Calculated properties

low-density amorphous InGaZnO4 (5.24 g/cm³), Zn atom (bonded to 3 O; to 4 O without the defect; 2.76 Å from the defect) at an O vacancy (charge +2; the missing O was bonded to 1 Ga and 3 Zn; nearest metals Zn at 1.8 Å, Ga at 2.0 Å, Zn at 2.8 Å, Zn at 2.8 Å and In at 3.5 Å) by r²SCAN (remark: such values missed their lab check; a learned potential made the glass; includes a lasting rearrangement of the glass) → C_Q(⁶⁷Zn) 58.0 MHz, η (EFG) 0.17